| formula | space group | case | theory | net spin on all the Ga atoms [electrons] | net spin on all the In atoms [electrons] | net spin on all the Mn atoms [electrons] | net spin on all the N atoms [electrons] |
|---|---|---|---|---|---|---|---|
| wurtzite GaN | P6_3mc, No. 186 | Mn_{Ga}-In_{Ga} pair, charge -1, spin 5/2, about Cs symmetry | PBEsol on HSE06 geometries | 0.17 | 0.01 | 4.33 | 0.49 |